Task: estimate the DFT-r2SCAN result for CaGeS2 (space group No. 26).
Answer: u_rms(Ca) along a at 298 K 0.092 angstrom, b-axis RMS displacement of Ca at 298 K 0.098 angstrom, u_rms,∥c(Ca, 298 K) 0.128 angstrom, u_rms(Ge) along a at 298 K 0.108 angstrom, b-axis RMS displacement of Ge at 298 K 0.109 angstrom and u_rms,∥c(Ge, 298 K) 0.090 angstrom

Q: What does DFT-r2SCAN give for α-SbO2?
A: The u_rms(Sb) along a at 298 K is 0.066 angstrom, the b-axis RMS displacement of Sb at 298 K is 0.061 angstrom, the u_rms,∥c(Sb, 298 K) is 0.068 angstrom, the u_rms(O) along a at 298 K is 0.078 angstrom, the b-axis RMS displacement of O at 298 K is 0.088 angstrom and the u_rms,∥c(O, 298 K) is 0.078 angstrom.

Task: estimate the DFT-r2SCAN result for Cu2ZnSiTe3S (space group Cm).
Answer: u_rms(Si) along a at 298 K 0.094 angstrom, b-axis RMS displacement of Si at 298 K 0.092 angstrom, u_rms,∥c(Si, 298 K) 0.091 angstrom, u_rms(Te) along a at 298 K 0.098 angstrom, b-axis RMS displacement of Te at 298 K 0.095 angstrom and u_rms,∥c(Te, 298 K) 0.097 angstrom

Task: estimate the r²SCAN+rVV10 result for MgGa2SnAs4 (space group I-42m).
Answer: u_rms,∥c(Mg, 298 K) 0.110 angstrom, √⟨u_⊥c²⟩ of Mg at 298 K 0.112 angstrom, u_rms,∥c(Ga, 298 K) 0.102 angstrom, √⟨u_⊥c²⟩ of Ga at 298 K 0.101 angstrom, u_rms,∥c(Sn, 298 K) 0.090 angstrom and √⟨u_⊥c²⟩ of Sn at 298 K 0.100 angstrom

Task: estimate the r²SCAN+rVV10 result for BaAg2SnSe4 (space group I222).
Answer: u_rms(Sn) along a at 298 K 0.105 angstrom, b-axis RMS displacement of Sn at 298 K 0.115 angstrom, u_rms,∥c(Sn, 298 K) 0.114 angstrom, u_rms(Se) along a at 298 K 0.118 angstrom, b-axis RMS displacement of Se at 298 K 0.121 angstrom and u_rms,∥c(Se, 298 K) 0.131 angstrom

Q: What does r²SCAN+rVV10 give for AgAlGeSe4 (space group No. 82)?
A: The u_rms,∥c(Se, 298 K) is 0.124 angstrom and the √⟨u_⊥c²⟩ of Se at 298 K is 0.112 angstrom.

Task: estimate the DFT-r2SCAN result for CaBi2TiO6 (space group No. 146).
Answer: u_rms,∥c(Ca, 298 K) 0.089 angstrom, √⟨u_⊥c²⟩ of Ca at 298 K 0.094 angstrom, u_rms,∥c(Bi, 298 K) 0.090 angstrom, √⟨u_⊥c²⟩ of Bi at 298 K 0.102 angstrom, u_rms,∥c(Ti, 298 K) 0.086 angstrom and √⟨u_⊥c²⟩ of Ti at 298 K 0.078 angstrom

Q: What does DFT-r2SCAN give for SrCrTeO6 (space group No. 149)?
A: The u_rms,∥c(O, 298 K) is 0.093 angstrom and the √⟨u_⊥c²⟩ of O at 298 K is 0.088 angstrom.

Q: What does r²SCAN+rVV10 give for Ag2Ga2Te3S (space group No. 5)?
A: The u_rms(Ag) along a at 298 K is 0.173 angstrom, the b-axis RMS displacement of Ag at 298 K is 0.163 angstrom, the u_rms,∥c(Ag, 298 K) is 0.186 angstrom, the u_rms(Ga) along a at 298 K is 0.113 angstrom, the b-axis RMS displacement of Ga at 298 K is 0.121 angstrom and the u_rms,∥c(Ga, 298 K) is 0.121 angstrom.

Task: estimate the DFT-r2SCAN result for CaAu2F8 (space group No. 97).
Answer: u_rms,∥c(Ca, 298 K) 0.097 angstrom, √⟨u_⊥c²⟩ of Ca at 298 K 0.109 angstrom, u_rms,∥c(Au, 298 K) 0.106 angstrom, √⟨u_⊥c²⟩ of Au at 298 K 0.096 angstrom, u_rms,∥c(F, 298 K) 0.134 angstrom and √⟨u_⊥c²⟩ of F at 298 K 0.132 angstrom

Task: estimate the DFT-r2SCAN result for BaTiGe2O7 (space group C2).
Answer: u_rms(Ge) along a at 298 K 0.065 angstrom, b-axis RMS displacement of Ge at 298 K 0.071 angstrom, u_rms,∥c(Ge, 298 K) 0.063 angstrom, u_rms(O) along a at 298 K 0.096 angstrom, b-axis RMS displacement of O at 298 K 0.092 angstrom and u_rms,∥c(O, 298 K) 0.094 angstrom

Q: What does r²SCAN+rVV10 give for CdInSbSe (space group No. 160)?
A: The u_rms,∥c(Cd, 298 K) is 0.145 angstrom, the √⟨u_⊥c²⟩ of Cd at 298 K is 0.151 angstrom, the u_rms,∥c(In, 298 K) is 0.144 angstrom, the √⟨u_⊥c²⟩ of In at 298 K is 0.140 angstrom, the u_rms,∥c(Sb, 298 K) is 0.131 angstrom and the √⟨u_⊥c²⟩ of Sb at 298 K is 0.134 angstrom.